Formula & Case & Functional & Remark & Electron affinity χ [eV] \\
\hline
HgSbSeS$_{2}$ & two-dimensional (2D) nanosheet, under an in-plane biaxial strain of +0.8% & DFT (PBEsol) & - & 4.82 \\
InSe & sheet & TPSS & - & 4.40 \\
GeSe & sheet, +2.4% uniaxial strain along a shortest lattice vector & DFT (PBEsol) & doubtful: the k-points may have missed a band edge, or a crossing of bands & 3.55 \\
PtPdSe$_{2}$S$_{2}$ & two-dimensional (2D) nanosheet & DFT (PBE) & - & 4.30 \\
GeSb$_{2}$Se$_{2}$Te$_{2}$ & two-dimensional (2D) nanosheet, under an in-plane biaxial strain of +2.4% & DFT (r2SCAN) & doubtful: the k-points may have missed a band edge, or a crossing of bands & 4.13 \\
GaSbSeTe$_{2}$ & two-dimensional (2D) nanosheet & DFT (r2SCAN) & doubtful & 4.55 \\
SnSe$_{2}$ & two-dimensional (2D) nanosheet & DFT (PBEsol) & - & 5.24 \\
MoS$_{2}$ & two-dimensional (2D) nanosheet & DFT (PBE) & - & 4.25 \\
SnSSe & sheet & DFT (r2SCAN) & - & 5.29 \\
MoO$_{3}$ & two-dimensional (2D) nanosheet, under an in-plane biaxial strain of +2.4% & DFT (PBEsol) & - & 6.61 \\
CrBr3 & sheet, +0.5% biaxial strain in its plane & hybrid DFT (HSE06) & - & 4.68 \\
GaTe & sheet, +2% uniaxial strain in its plane, at right angles to a shortest lattice vector & PBE+D3(BJ) & - & 3.88 \\
InGaO$_{2}$ & two-dimensional (2D) nanosheet & PBE+D3(BJ) & doubtful & 6.49 \\
MgP$_{2}$SnS$_{6}$ & two-dimensional (2D) nanosheet, under an in-plane biaxial strain of -1.6% & HSE06@PBE & - & 3.42 \\
MoSSe & two-dimensional (2D) nanosheet & hybrid DFT (HSE06) & doubtful & 4.38 \\
Bi$_{2}$GaSbTe$_{6}$ & two-dimensional (2D) nanosheet & PW91 & - & 4.85 \\
BaSb$_{2}$Te$_{4}$ & two-dimensional (2D) nanosheet & DFT (PBE) & - & 4.58 \\
W$_{3}$S$_{4}$Se$_{2}$ & two-dimensional (2D) nanosheet & DFT (r2SCAN) & doubtful & 4.07 \\
SnO & two-dimensional (2D) nanosheet & RPBE & - & 1.91 \\
In$_{8}$Te$_{2}$Se$_{5}$S & two-dimensional (2D) nanosheet, uniaxial ΔL/L$_{0}$ = +3% along the in-plane direction orthogonal to a shortest lattice vector & DFT (PBEsol) & - & 4.45 \\
Sn$_{2}$ZnO$_{3}$ & two-dimensional (2D) nanosheet, under an in-plane biaxial strain of +4% & DFT (PBE) & - & 2.86 \\
HfS$_{2}$ & two-dimensional (2D) nanosheet & DFT (PBE) & - & 5.11 \\
BiSb$_{3}$Se$_{2}$Te$_{4}$ & two-dimensional (2D) nanosheet, under an in-plane biaxial strain of -0.5% & PBE+D3(BJ) & - & 4.28 \\
Ge$_{2}$Bi$_{2}$S$_{5}$ & two-dimensional (2D) nanosheet & DFT (PBEsol) & - & 5.14 \\